We ran HSE06+BSE on ilmenite-type MgGeO3 (R-3) (+1% uniaxial strain along [0001]) and found that its n at 589 nm including e–h interaction is 1.910. Measurements on unstrained MgGeO3 (phase not stated) find a refractive index of 1.741 (at 589 nm, least principal value). We ran r2SCAN on In3AlN3P (P3m1) and found that its mean density of states in a window of roughly ±0.2 eV centred on E_F is 0.075 states/eV per atom. When S3SeSn2Zn2 (P3m1, #156) is calculated with HSE06, the calculated direct gap E_g,dir is 1.496 eV. When Br4F4Pb3Sn (Cm, #8) (uniaxially strained by +1.6% along [010]) is calculated with rVV10 (remark: without LO-TO splitting), the highest Γ-point phonon frequency is 324 cm⁻¹. We ran LDA on AuLiSi2 (P-6m2, #187) (remark: doubtful: the cell is unstable against strain in DFT) and found that its C11 is 1.04 GPa, its C12 is 14.33 GPa, its C13 is 4.75 GPa, its C33 is 345.7 GPa and its C44 is -10.58 GPa. When Sb2S (P4/nmm) is calculated with r2SCAN+D3(BJ), the mean density of states in a window of roughly ±0.2 eV centred on E_F is 0.422 states/eV per atom. When GaInN6Y4 (P2/m, #10) is calculated with PET-OMat-S (machine-learned potential), the E_f is -1.1 eV atom⁻¹. We ran HSE06 on Al3AsSb2 (P3m1, #156) ((0001) biaxial strain, ε = -2.4%) and found that its calculated direct gap E_g,dir is 1.228 eV.